With PBEsol, we obtain for ordered Ti0.75Zr0.25O2 (space group Pmm2) (in the unit cell of Hf3ZrO8) (remark: doubtful) a mh* (harmonic average over directions) of 1.509 m_e.

With rev-vdW-DF2, we obtain for In2AlPAs2 (space group Imm2) (remark: doubtful: the gap is so narrow that the bands may be inverted) a mh* (harmonic average over directions) of 0.066 m_e.

With GLLB-SC, we obtain for Al2As3GaIn3P3 (space group Cm) (-3% [001] uniaxial strain, lateral dimensions fixed) a mh* (harmonic average over directions) of 0.245 m_e.

With PBE, we obtain for potassium bifluoride (KHF2) (space group I4/mcm) (+1.5% [100] uniaxial strain, lateral dimensions fixed) (remark: doubtful) a mh* (harmonic average over directions) of 4.698 m_e.